First-principles data

Task: estimate the r2SCAN meta-GGA result for an In atom (bonded to 5 O; to 6 O without the defect; 2.42 Å from the defect) at an O vacancy (charge 0; the missing O was bonded to 2 In and 1 Ga; nearest metals Ga at 1.5 Å, In at 1.8 Å, In at 2.4 Å, Zn at 3.2 Å and Zn at 3.2 Å) in InGaZnO₄ (amorphous, quench rate = 3 K/ps) (remark: not checked against measurements; a learned potential made the glass; with the core hole its sign may differ).
Answer: In 1s BE shift (initial state only) vs. mean In BE of the defect-free film 0.41 eV and In 1s BE shift (initial state only, same atom, defective minus pristine) 0.31 eV